Calculated properties

Formula; Space group; Case; Theory; Remark; Result
hafnium zirconate (HfZrO4); Pc; W–vacancy complex (W_Hf–V_O), polar orthorhombic phase, Hf and Zr in alternate (001) planes, charge +1, spin 1/2, on the O site with 2 Hf and 2 Zr at a mean 2.19 Å, about C1 symmetry, nucleus: Zr with 6 O at 2.06 to 2.23 Å, 3.41 Å from the atom with the most spin; PBEsol on HSE06 geometries; -; net spin within the atom's Voronoi cell -0.006 electrons
baddeleyite-type hafnium dioxide; -; Nb–O complex (Nb_Hf–O_i), charge -2, spin 1/2, about C1 symmetry, nucleus: Hf with 8 O at 2.07 to 2.53 Å, 3.37 Å from the atom with the most spin; r²SCAN on HSE06 geometries; -; net spin within the atom's Voronoi cell 0.005 electrons
monoclinic ZrO2; P21/c; Cl on O's site next to interstitial F, charge -1, spin 1/2, on the O site with 3 Zr at a mean 2.09 Å, about C1 symmetry, nucleus: Zr with 6 O at 2.12 to 2.30 Å and 1 Cl at 2.48 Å, with the most spin; DD-PBE0 on HSE06 geometries; -; net spin within the atom's Voronoi cell 0.426 electrons
zinc-blende GaP; F-43m; O on P's site next to a vacancy of Ga, charge 0, spin 1, about C3v symmetry, nucleus: Ga with 4 P at 2.36 to 2.39 Å, 2.36 Å from the atom with the most spin, mean of 6 alike; HSE06; -; "net spin within the atom's Voronoi cell 0.020 electrons; atomic s spin population ρ_s (PAW sphere) -0.001 electrons; p contribution to the site's PAW-sphere spin magnetisation 0.010 electrons; d-projected spin magnetization within the atom's PAW sphere 0.009 electrons"
cubic indium sesquioxide; -; Ir-on-In substitution (Ir_In), charge +3, spin 3/2, on the In site with 6 O at a mean 2.18 Å, about S6 symmetry, nucleus: In with 6 O at 2.09 to 2.38 Å, 3.4 Å from the atom with the most spin, mean of 6 alike; r²SCAN on HSE06 geometries; -; net spin within the atom's Voronoi cell 0.009 electrons
diamond cubic Si; Fd-3m; Ag on Si's site next to interstitial H, charge 0, spin 1, about C3v symmetry, nucleus: Si with 4 Si at 2.34 to 2.36 Å, 3.71 Å from the atom with the most spin, mean of 9 alike; PBEsol on HSE06 geometries; not fully relaxed; net spin within the atom's Voronoi cell 0.029 electrons
indium gallium zinc oxide (InGaZnO4); P2/m; Rh-on-Ga substitution (Rh_Ga), Ga and Zn ordered in rows, charge -1, spin 1/2, about Cs symmetry, nucleus: Zn with 4 O at 1.95 to 1.99 Å, 3.14 Å from the atom with the most spin, mean of 2 alike; DD-PBE0 on HSE06 geometries; -; net spin within the atom's Voronoi cell 0.013 electrons
alpha-quartz silicon dioxide; -; S–O complex (S_O–O_i), charge -1, spin 1/2, about C1 symmetry, nucleus: Si with 4 O at 1.64 to 1.77 Å and 1 S at 2.09 Å, 2.09 Å from the atom with the most spin; PBEsol on HSE06 geometries; this charge is never the stable one; net spin within the atom's Voronoi cell -0.004 electrons
h-BN; P63/mmc; Be on B's site next to a vacancy of N, at the measured lattice, charge +1, spin 1/2, about Cs symmetry, nucleus: N with 3 B at 1.38 to 1.48 Å, 1.38 Å from the atom with the most spin, mean of 2 alike, the higher in isotropic coupling's size of 2 such; r²SCAN on HSE06 geometries; this charge is never the stable one; net spin within the atom's Voronoi cell 0.028 electrons
diamond (carbon); -; divacancy (V_C–V_C), charge -1, spin 1/2, about Cs symmetry, nucleus: C with 3 C at 1.50 Å, 2.64 Å from the atom with the most spin; r²SCAN on HSE06 geometries; may be spin-contaminated; net spin within the atom's Voronoi cell 0.392 electrons
4H-SiC; P63mc; vanadium (V, which isn't a vacancy) on Si's site next to interstitial C, 4H polytype, charge +1, spin 1, on the quasi-cubic site of Si, about C3v symmetry, nucleus: Si with 4 C at 1.85 to 1.90 Å, 3.21 Å from the atom with the most spin, mean of 6 alike; DD-PBE0 on HSE06 geometries; the ground state is unsure; net spin within the atom's Voronoi cell 0.007 electrons
rutile (titania); -; Ag-on-Ti substitution (Ag_Ti), charge -2, spin 1/2, about C2h symmetry, nucleus: Ti with 6 O at 1.85 to 2.00 Å, 3.58 Å from the atom with the most spin, mean of 4 alike; HSE06; -; "net spin within the atom's Voronoi cell 0.007 electrons; d-projected spin magnetization within the atom's PAW sphere 0.007 electrons"
zinc-blende gallium(III) arsenide; -; Mg–vacancy complex (Mg_Ga–V_As), charge +1, spin 1/2, about C3v symmetry, nucleus: Ga with 4 As at 2.47 to 2.49 Å, 3.82 Å from the atom with the most spin, mean of 3 alike; PBEsol on HSE06 geometries; "this charge is never the stable one; not fully relaxed"; net spin within the atom's Voronoi cell 0.006 electrons
wurtzite aluminium nitride; -; Y–vacancy complex (Y_Al–V_N), charge 0, spin 1/2, about Cs symmetry, nucleus: Y with 4 N at 2.16 to 2.85 Å, part of the defect and with the most spin; PBEsol on HSE06 geometries; -; net spin within the atom's Voronoi cell 0.237 electrons
hafnium orthosilicate (HfSiO4); I41/amd; La–Ti complex (La_Hf–Ti_Hf), charge +1, spin 1, about C1 symmetry, nucleus: O with 1 Si at 1.66 Å and 2 Hf at 2.20 to 2.29 Å, 8.21 Å from the atom with the most spin; r²SCAN on HSE06 geometries; -; net spin within the atom's Voronoi cell 0.340 electrons
sinoite (disilicon dinitride oxide); -; vanadium-on-Si substitution, charge -2, spin 3/2, about C1 symmetry, nucleus: Si with 1 O at 1.63 Å and 3 N at 1.63 to 1.75 Å, 3.06 Å from the atom with the most spin; HSE06; -; "net spin within the atom's Voronoi cell 0.015 electrons; atomic s spin population ρ_s (PAW sphere) 0.003 electrons; p contribution to the site's PAW-sphere spin magnetisation 0.005 electrons; d-projected spin magnetization within the atom's PAW sphere 0.003 electrons"